WPt2 in Immm, averaged over orientations, single crystal with fully diffuse surfaces
functional: r²SCAN + a Boltzmann size-effect model
remark: not checked against measurements; its bulk resistivity comes from a calculation that missed its lab check
ρ(295 K) of a square wire, w = h = 5 nm: 48.9 μΩ·cm
ρ(295 K) of a square wire, w = h = 10 nm: 35.5 μΩ·cm
ρ(295 K) of a square wire, w = h = 20 nm: 28.7 μΩ·cm
ρ(295 K) of a square wire, w = h = 50 nm: 24.8 μΩ·cm

LuCu2 in Imma, (010) top surface, current along [100], single crystal with fully diffuse surfaces
functional: r²SCAN + a Boltzmann size-effect model
remark: not checked against measurements; its bulk resistivity comes from a calculation that missed its lab check
ρ(295 K) of a square wire, w = h = 5 nm: 22.8 μΩ·cm
ρ(295 K) of a square wire, w = h = 10 nm: 17.7 μΩ·cm
ρ(295 K) of a square wire, w = h = 20 nm: 15.2 μΩ·cm

MoB in I41/amd, (100) top surface, current along [010], single crystal with fully diffuse surfaces
functional: r²SCAN + a Boltzmann size-effect model
remark: not checked against measurements; its bulk resistivity comes from a calculation that missed its lab check
ρ(295 K) of a square wire, w = h = 5 nm: 30.1 μΩ·cm
ρ(295 K) of a square wire, w = h = 10 nm: 20.9 μΩ·cm
ρ(295 K) of a square wire, w = h = 20 nm: 16.2 μΩ·cm